DFT results

compound & functional & closest Au separation at the energetically most favourable adsorption site [angstrom] & height above the topmost atom of the clean surface at the most stable adsorption site [angstrom] & Bader charge q in the most favorable site [e] & magnitude of the adatom's Hirshfeld magnetic moment (spin only) at the lowest-energy site [Bohr magnetons] & hcp-hollow energy minus fcc-hollow energy [eV] \\
\hline
single Al atom adsorbed on Au(111) at a biaxial strain of −3% & r2SCAN+rVV10 & 2.50 & 1.89 & 1.24 & 0.00 & 0.051 \\